DFT results

formula & case & functional & remark & result \\
\hline
Si(111) (top Si atoms each bonded to one OH) after replacing 2.6 OH/nm² with Cl & 1.15 nm² supercell & rev-vdW-DF2//r²SCAN+rVV10 & r2SCAN+rVV10 missed its lab check on level shifts & vacuum-level shift ΔE$_{vac}$ from the unmodified surface, with the slab-interior potential as reference 0.64 eV \\
reaction Cu(hfac)(cod)(g) + 7/6 [AlH(CH3)2]3(g) → CuAl2(s) + Al(hfac)(CH3)2(g) + 1/2 Al(CH3)3(g) + cod(g) + 7/2 CH4(g) & cod: 1,5-cyclooctadiene, hfac: hexafluoroacetylacetonate & optB88-vdW//rev-vdW-DF2 & this method missed its lab check, putting depositions too far uphill & electronic energy change of the reaction, ΔE -2.86 eV; reaction free energy at 200 °C with each gas at 1 bar -4.93 eV; reaction free energy at 300 °C with each gas at 1 bar -5.38 eV; reaction free energy at 400 °C with each gas at 1 bar -5.82 eV \\
reaction Co(tmeda)Cl2* → CoCl2* + tmeda* on Si-terminated CoSi2(111) precovered with 8.1 H per nm² & 1.49 nm² cell, tmeda: tetramethylethylenediamine & optB88-vdW//rev-vdW-DF2 & the same calculation in rev-vdW-DF2 missed its lab check on clean surfaces' barriers; an adsorbed state may be short-lived; it may split as it lands; the layer has a lower arrangement that the search missed & intrinsic activation energy of the surface step, from the adsorbed reactant 0.67 eV \\
zircon-type ZrSiO$_4$ & oxygen-vacancy-assisted migration of oxygen-site chlorine, path: the lowest for long-range travel, charge +1 & DD-r²SCAN & not checked against measurements & migration energy 4.43 eV; activation volume for migration (positive when the barrier increases with pressure) -0.4 Å^3; ∂E$_m$/∂ε$_{biax}$ in the (001) plane, tensile strain positive -27 meV/%; lowest (signed) strain coefficient of the migration energy among orientations, under uniaxial tension along [100] -145 meV/%; (∂E$_m$/∂ε)_max over orientations, uniaxial stress along [100], tension positive 119 meV/% \\
CHCHNH$_2$ on Al-terminated Ni$_2$Al$_3$(10$\bar{1}$1) & - & rev-vdW-DF2 & - & d$_{min}$(C–Al), adsorbate C to surface Al 1.97 angstrom; d$_{min}$(N–Al), adsorbate N to surface Al 1.99 angstrom; d$_{max}$(C-H) within the adsorbate 1.11 angstrom; C–C bond distance in the adsorbate 1.51 angstrom; d_C–N of the adsorbed species 1.53 angstrom; d_N–H of the adsorbed species 1.03 angstrom \\
Mg_n cluster (n = 4) on silylated α-cristobalite SiO$_2$(101) (OSiMe3 coverage 2.4 nm⁻², OH coverage 2.4 nm⁻²) & lowest-energy geometry found, no chemical reaction with the support & GGA-PBEsol & the same calculation in r2SCAN+rVV10 missed its lab check; an atom lies within the surface; includes the cost of raising sunken adatoms to the surface; a cluster changed between flat and heaped in this method; the flat form isn't level & energy released per atom when isolated adatoms aggregate into the cluster (positive if exothermic) 0.38 eV \\
C-doped Pca2₁ HfO$_2$ with C substituting on 3.12% of the anion sublattice and compensating O vacancies on 3.12% of O sites & Hf$_{32}$C$_2$O$_{60}$ supercell, zero stress & HSE06 hybrid DFT & not checked against measurements & cell length a 5.238 angstrom; b-axis lattice parameter 5.004 angstrom; lattice constant c 5.094 angstrom \\
gas-phase dissociative ionization e⁻ + As(NMe2)2 → As(NMe2) + NMe2⁺ (rearranged) + 2 e⁻ & - & B2GP-PLYP-D3(BJ)//ωB97X-D3(BJ) & not checked against measurements; a ground state's spin is unsure & thermochemical threshold at 0 K 8.07 eV \\
beta-Ga$_2$O$_3$ (010) (clean surface) & Cl atom (bonded to 2 Ga of the surface) of reacted TaCl5 (split into Cl4Ta (on Ga and O) and Cl (on Ga)), adsorbate coverage of 0.73 per nm² & PBEsol ΔSCF on r²SCAN+rVV10 geometries & not checked against measurements; the surface is metastable, as it has a lower form; other products may be lower & ΔBE Cl 2p3/2 vs. gaseous TaCl$_5$ reference averaged over 5 Cl atoms bonded to Ta -0.48 eV \\
wurtzite-type Al$_{0.86}$B$_{0.14}$N(0001) capacitor with N-terminated NbN(111) electrodes at zero bias & 8 cation monolayers, zigzag cation ordering, rock-salt NbN electrodes strained to the film's in-plane lattice, single-domain, planes counted in the direction of P & r²SCAN+rVV10 & not checked against measurements; an electrode reconstructed; an interface reacted & LDOS at E$_F$ (cation plane 1) 0.00049 per eV per cation; LDOS at E$_F$ (cation plane 2) 4.6e-05 per eV per cation; LDOS at E$_F$ (cation plane 3) 5.3e-06 per eV per cation; LDOS at E$_F$ (cation plane 4) 3.9e-06 per eV per cation; LDOS at E$_F$ (cation plane 5) 2.5e-05 per eV per cation; LDOS at E$_F$ (cation plane 6) 0.00015 per eV per cation \\
single bismuth atom on the (0001) face of ruthenium & - & r²SCAN+rVV10 & - & distance to the closest Ru atom at the transition state for the easiest surface hop 2.66 angstrom; adatom height at the transition state of the easiest hop, relative to the clean surface's outermost atom 2.25 angstrom; Bader partial charge at the lowest-barrier hop's transition state 0.23 e; abs(m$_s$) of the adatom from Hirshfeld partitioning, saddle point of the lowest-barrier hop 0.00 μ_B \\
rutile TiO$_2$ with 1 Ti replaced by Zn and 2 by Ta in a supercell of 16 formula units & lowest-energy ordering found, stress-free Cm structure, ideal rutile setting with a ≤ b, clamped single-domain response at 0 K & GGA-PBEsol & the same calculation in r2SCAN+rVV10 missed its lab check; the rutile cell can't hold a distortion that may lower it; functionals disagree on how polar it is; seems to include a switch that may be irreversible; the cell is polar, so this may be a frozen ferroelectric's response; undoped rutile TiO2 comes out much too soft & c-axis large-signal dielectric constant κ for a ±1 MV/cm field swing 313; dielectric polarization induced by a c-axis bias of 1 MV/cm of the stiffer polarity 14.38 μC/cm²; stored energy density U for a 1 MV/cm field in the less polarizable sense of the c axis 6.46 J/cm³; induced polarization P$_{ind}$ at E = 1 MV/cm (along c, softer polarity) 40.90 μC/cm²; W$_{st}$ at 1 MV/cm (field along the softer of ±c) 10.82 J/cm³ \\